BeTe2Zn [Pmn21], hole transport | r2SCAN + spin-orbit coupling | Seebeck coefficient at 300 K (doping 1e+18 per cm³) 403 μV/K | Seebeck coefficient at 300 K (doping 1e+19 per cm³) 223 μV/K | Seebeck coefficient at 300 K (doping 1e+20 per cm³) 98 μV/K | Seebeck coefficient at 300 K (doping 1e+21 per cm³) 26 μV/K
calcium magnesium oxide (CaMgO2) [Pnma], n-type conduction | HSE06 + spin-orbit coupling | Seebeck coefficient at 300 K (doping 1e+18 per cm³) -381 μV/K | Seebeck coefficient at 300 K (doping 1e+19 per cm³) -193 μV/K | Seebeck coefficient at 300 K (doping 1e+20 per cm³) -60 μV/K
LiSbF4 [P213], holes | HSE06 + spin-orbit coupling (remark: The holes are so heavy that they may hop rather than move in bands, which the calculation assumes) | Seebeck coefficient at 300 K (doping 1e+18 per cm³) 807 μV/K | Seebeck coefficient at 300 K (doping 1e+19 per cm³) 608 μV/K | Seebeck coefficient at 300 K (doping 1e+20 per cm³) 410 μV/K | Seebeck coefficient at 300 K (doping 1e+21 per cm³) 208 μV/K
Al2CaGe2O8 [P-3], n-type conduction | HSE06 + spin-orbit coupling | Seebeck coefficient at 300 K (doping 1e+18 per cm³) -388 μV/K | Seebeck coefficient at 300 K (doping 1e+19 per cm³) -199 μV/K | Seebeck coefficient at 300 K (doping 1e+20 per cm³) -61 μV/K
monoclinic copper germanium sulfide, n-type conduction | HSE06 + spin-orbit coupling | Seebeck coefficient at 300 K (doping 1e+18 per cm³) -291 μV/K | Seebeck coefficient at 300 K (doping 1e+19 per cm³) -122 μV/K | Seebeck coefficient at 300 K (doping 1e+20 per cm³) -65 μV/K | Seebeck coefficient at 300 K (doping 1e+21 per cm³) -40 μV/K
C12H18BaN8O10 [C2], n-type conduction | HSE06 + spin-orbit coupling (remark: The electrons are so heavy that they may hop rather than move in bands, which the calculation assumes) | Seebeck coefficient at 300 K (doping 1e+18 per cm³) -710 μV/K | Seebeck coefficient at 300 K (doping 1e+19 per cm³) -512 μV/K | Seebeck coefficient at 300 K (doping 1e+20 per cm³) -314 μV/K | Seebeck coefficient at 300 K (doping 1e+21 per cm³) -124 μV/K
Ca3Mg2Cu2As4 [P-3m1], holes | r2SCAN + spin-orbit coupling (remark: The undoped crystal's own electrons and holes change the coefficient by 10 μV/K or more up to 10¹⁸ per cm³ at 600 K and up to 10¹⁹ at 900 K, and the second set's often at heavier doping and lower temperature too. Those values hang on the gap, and on giving electrons and holes the same relaxation time. r2SCAN usually makes a gap too narrow. HSE06 gives these bands a gap of 0.87 eV) | Seebeck coefficient at 300 K (doping 1e+18 per cm³) 401 μV/K | Seebeck coefficient at 300 K (doping 1e+19 per cm³) 218 μV/K | Seebeck coefficient at 300 K (doping 1e+20 per cm³) 75 μV/K
CaMg2Sn2Sr [P3m1], hole transport | r2SCAN + spin-orbit coupling (remark: The undoped crystal's own electrons and holes change the coefficient by 10 μV/K or more up to 10²⁰ per cm³ at 300 K, up to 10²⁰ at 600 K and up to 10²⁰ at 900 K, and the second set's often at heavier doping and lower temperature too. Those values, of which some even have their sign reversed, hang on the overlap, and on giving electrons and holes the same relaxation time. r2SCAN can close a real gap. HSE06 gives these bands no gap) | Seebeck coefficient at 300 K (doping 1e+18 per cm³) -26 μV/K | Seebeck coefficient at 300 K (doping 1e+19 per cm³) -25 μV/K | Seebeck coefficient at 300 K (doping 1e+20 per cm³) -21 μV/K | Seebeck coefficient at 300 K (doping 1e+21 per cm³) 21 μV/K
matlockite-type barium hydride bromide, hole transport | r2SCAN + spin-orbit coupling | Seebeck coefficient at 300 K (doping 1e+18 per cm³) 529 μV/K | Seebeck coefficient at 300 K (doping 1e+19 per cm³) 333 μV/K | Seebeck coefficient at 300 K (doping 1e+20 per cm³) 154 μV/K | Seebeck coefficient at 300 K (doping 1e+21 per cm³) 50 μV/K
rhombohedral lanthanum oxyfluoride, n-type conduction | HSE06 + spin-orbit coupling | Seebeck coefficient at 300 K (doping 1e+18 per cm³) -654 μV/K | Seebeck coefficient at 300 K (doping 1e+19 per cm³) -456 μV/K | Seebeck coefficient at 300 K (doping 1e+20 per cm³) -258 μV/K | Seebeck coefficient at 300 K (doping 1e+21 per cm³) -73 μV/K
GeRb2Se3 [C2/m], n-type conduction | r2SCAN + spin-orbit coupling | Seebeck coefficient at 300 K (doping 1e+18 per cm³) -507 μV/K | Seebeck coefficient at 300 K (doping 1e+19 per cm³) -311 μV/K | Seebeck coefficient at 300 K (doping 1e+20 per cm³) -137 μV/K | Seebeck coefficient at 300 K (doping 1e+21 per cm³) -39 μV/K
iridium(III) sulfide (Ir2S3) [Pbcn], hole transport | HSE06 + spin-orbit coupling | Seebeck coefficient at 300 K (doping 1e+18 per cm³) 466 μV/K | Seebeck coefficient at 300 K (doping 1e+19 per cm³) 272 μV/K | Seebeck coefficient at 300 K (doping 1e+20 per cm³) 111 μV/K | Seebeck coefficient at 300 K (doping 1e+21 per cm³) 56 μV/K
In2S2Se [P-3m1], n-type conduction | r2SCAN + spin-orbit coupling (remark: The undoped crystal's own electrons and holes change the coefficient by 10 μV/K or more up to 10¹⁸ per cm³ at 600 K and up to 10¹⁹ at 900 K, and the second set's often at heavier doping and lower temperature too. Those values hang on the gap, and on giving electrons and holes the same relaxation time. r2SCAN usually makes a gap too narrow. HSE06 gives these bands a gap of 1.02 eV) | Seebeck coefficient at 300 K (doping 1e+18 per cm³) -430 μV/K | Seebeck coefficient at 300 K (doping 1e+19 per cm³) -237 μV/K | Seebeck coefficient at 300 K (doping 1e+20 per cm³) -83 μV/K | Seebeck coefficient at 300 K (doping 1e+21 per cm³) -23 μV/K
magnesium metasilicate perovskite, n-type conduction | HSE06 + spin-orbit coupling | Seebeck coefficient at 300 K (doping 1e+18 per cm³) -386 μV/K | Seebeck coefficient at 300 K (doping 1e+19 per cm³) -196 μV/K | Seebeck coefficient at 300 K (doping 1e+20 per cm³) -60 μV/K
PSe4Y [P-1], hole transport | r2SCAN + spin-orbit coupling | Seebeck coefficient at 300 K (doping 1e+18 per cm³) 634 μV/K | Seebeck coefficient at 300 K (doping 1e+19 per cm³) 437 μV/K | Seebeck coefficient at 300 K (doping 1e+20 per cm³) 245 μV/K | Seebeck coefficient at 300 K (doping 1e+21 per cm³) 75 μV/K
Ag3S3Y [R-3], n-type conduction | HSE06 + spin-orbit coupling | Seebeck coefficient at 300 K (doping 1e+18 per cm³) -368 μV/K | Seebeck coefficient at 300 K (doping 1e+19 per cm³) -183 μV/K | Seebeck coefficient at 300 K (doping 1e+20 per cm³) -66 μV/K | Seebeck coefficient at 300 K (doping 1e+21 per cm³) -67 μV/K